At the r²SCAN on r²SCAN+rVV10 geometries level, a Ti atom (in Cl3Ti; bonded to 3 Cl, and to 3 O of the surface) of the adsorbed product of the step O-H* + TiCl4 → O-TiCl3* + HCl on (111) face of TiN with a full O adlayer, one-third H-capped, occupying the positions of the missing next N layer (coverage = 1.08/nm2) (remark: an idealized termination; the product may have lower forms) shows a Ti Bader charge (ground state) of 2.11 e, a Bader charge on Ti in the core-hole state, including the charge of the hole of 1.73 e and an increase in the adsorbate's Bader electron population with the core hole (an overestimate of the charge transfer) of 1.23. According to r²SCAN with HSE06 band edges + a polaron self-interaction correction, a barium substitutional on silicon in ZrSiO4 (space group I4_1/amd, #141) (remark: a charge may not be stable; such peaks were too low in GaN) has an emission maximum assuming radiative electron capture by a center of charge -1 of 2.29 eV. At the transition-state theory on r²SCAN+rVV10 with PBEsol's prefactor level, a single iron atom on the (110) face of rhodium (remark: this method missed its lab check on barriers; the slab's magnetism may be an artefact) shows a site-to-site jump frequency per path along the easiest direction at 25 °C of 63000 s⁻¹, a site-to-site jump frequency per path along the easiest direction at 100 °C of 2.1e+06 s⁻¹, a site-to-site jump frequency per path along the easiest direction at 250 °C of 1.2e+08 s⁻¹ and a site-to-site jump frequency per path along the easiest direction at 400 °C of 1.1e+09 s⁻¹. At the HSE06 on r²SCAN+rVV10 geometries level, a bilayer of SnSSe (Se-Sn-S from the bottom) on SnSe2 in AbC AcB stacking (sites lettered from the bottom, anions in capitals, strained to a common lattice) (remark: not checked against measurements) shows a VBM energy at 0.24 of the Γ→M path referenced to the vacuum level above of -6.732 eV, a VBM weight on layer 1 from the bottom of 96 %, a VBM weight on layer 2 from the bottom of 4 %, a conduction band edge at M with respect to the vacuum level above the slab of -5.348 eV, a CBM weight on layer 1 from the bottom of 58 % and a CBM weight on layer 2 from the bottom of 42 %. At the PBEsol on HSE06 geometries level, Mn on Al's site in alpha-Al2O3 (space group R-3c) (charge 0, spin 2, about C1 symmetry) shows a N↑ − N↓ summed over all Al atoms of 0.04 electrons, a N↑ − N↓ summed over all Mn atoms of 3.58 electrons and a N↑ − N↓ summed over all O atoms of 0.37 electrons. According to GGA-PBEsol, Ru36Al24N40 in the amorphous state (melt-quench model) (remark: some light atoms bonded to each other; its elements have begun to separate, so it may depend on the cell's size; a learned potential made the glass) has a mass density of 6.63 g/cc. According to PBEsol with a finer k-mesh on r²SCAN+rVV10 geometries, (001)-oriented polar orthorhombic ZrO2 (space group Pca2_1) between short-circuited (110)-oriented molybdenum electrodes (8 cation planes thick, bcc Mo strained to fit the film, abrupt single-domain model, polarization counted from cubic fluorite, with 1 O removed for each outermost cation at its top interface, at the top electrode) (remark: the same calculation in r2SCAN+rVV10 missed its lab check; includes any change in the interface's bonding) has an n-type SBH difference between polarization states (away from minus toward the electrode) of 0.65 eV. According to r²SCAN+rVV10, the reaction In-O + H2 → In-H + H-O of one molecule with one In-O bond in amorphous InGaZnO4 (at the bond with the lowest transition state found) (remark: barely checked against measurements; a learned potential made the glass; probably about 0.2 eV too low, to judge by coupled cluster on molecules; the search is unsure in glasses with a metal; reducing the cations instead may be far more favourable) has a transition-state energy above the molecule's lowest state beside the bond of 0.20 eV. According to r²SCAN+rVV10, a loss peak (mostly the symmetric C-H stretch of CH3 bonded to O) in the infrared difference spectrum (after less before, reacting groups only, field normal to the surface, 20 cm-1 line width) of the step OMe* + H* → MeOH (earlier: MeOH dissociates at a bond to H) on adsorbate-free Mo(110) (A_cell = 1.1 nm²) (remark: not checked against measurements; the product may have lower forms) has a loss of infrared intensity per cell, expressed as that of a single line of equal height of 18 km/mol. According to RPBE-D3//r²SCAN+rVV10, SiH3(NMe2) adsorbed on Si(100)-(2×1), with one Br on each dimer atom (undissociated, 0.85 molecules/nm²) (remark: not checked against measurements) has an adsorption energy E_ads (negative = exothermic) of -0.36 eV. At the r²SCAN+rVV10 level, the 8-formula-unit BaTiO3 perovskite supercell with 1 Si substituted for Ti (no applied stress, monoclinic Cm) (remark: not checked against measurements; functionals give different forms of the perovskite cell) shows a CBM O fraction of 0.09. According to HSE, a pair made of a substitutional oxygen atom and a substitutional beryllium atom in cubic diamond (C) (total magnetic moment 1 μB for q = +1 and 0 μB for q = 0) (remark: such barriers missed their lab check, and real ones can be far lower) has a nonradiative hole capture barrier in the Marcus approximation, charge state 0 before capture of 0.00 eV.